{"compound": "Sr3Ni8Sn4", "space_group": "P6_3mc, hexagonal", "method": "DFT (PBE)", "total magnetic moment per atom [μB/atom]": 0.00}
{"compound": "CoCuIn2", "space_group": "P4/mmm, tetragonal", "method": "DFT-LDA", "remark": "not the ground state", "total magnetic moment per atom [μB/atom]": 0.13}